1. CdNiTiTe₄ (space group R3m), two-dimensional (2D) nanosheet, 2 ML: rev-vdW-DF2 (remark: doubtful) work function φ 4.81 eV
2. SnSi5 (space group P3m1), (11-20) surface, 7.9 Å film, hydrogen-capped: DFT (r2SCAN) conduction band minimum below the vacuum level 3.43 eV
3. TiSb₂ (space group I4/mcm), Ge_Sb, on 1 of 16 sublattice sites: DFT-PBEsol substitutional energy 0.30 eV
4. HfZr₂VSe₈ (space group C2/m), two-dimensional (2D) nanosheet, number of layers: 1: PBE+D3(BJ) spin polarization near the Fermi level 81.60 %
5. Cd2SSe (space group R-3m): DFT-PBE electronic density of states near the Fermi level (within about 0.4 eV) 0.109 states/eV per atom
6. GeBi₂Se₂Te₂ (space group R3m), S_Se (next to 6 Bi), on 1 of 8 sublattice sites: r²SCAN+rVV10 (remark: doubtful: the k-points may have missed a band edge, or a crossing of bands) calculated largest eigenvalue gap in the neighborhood of the Fermi level 0.449 eV, calculated highest occupied to lowest unoccupied eigenvalue gap 0.449 eV
7. KI, (001) slab, around 10 angstroms thick, outermost potassium swapped out for sodium: PBE+D3(BJ) conduction band minimum below the vacuum level 2.66 eV
8. ordered Mg₀.₅Zn₀.₅O (space group P4/mmm): DFT (r2SCAN) lattice parameter a 2.999 Å, lattice parameter c 4.235 Å, calculated density 5.305 g cm⁻³, average nearest-neighbor distance 2.117 Å, minimum atomic pair distance r_min 2.117 Å